| Formula | System | Theory | Remark | Ga 1s XPS binding energy shift (initial-state approximation) referenced to the mean of all Ga sites in the defect-free film [eV] | Initial-state Ga 1s core-level binding energy shift relative to the same atom in the defect-free structure [eV] |
|---|---|---|---|---|---|
| amorphous InGaZnO4 | Ga atom (neighbours O at 1.81, 1.83, 1.89 and 1.89 Å; nearest metal In at 2.98 Å; 2.45 Å from the defect) at an O vacancy (charge +2; the missing O was bonded to 2 In and 1 Zn; nearest metals In at 2.2 Å, Ga at 2.4 Å, Zn at 2.7 Å, Ga at 3.0 Å and In at 3.0 Å) | r²SCAN | not checked against measurements; a learned potential made the glass; without the cell's charged background, about 0.2 eV higher per unit of positive charge; with the core hole its sign may differ | -0.11 | -0.49 |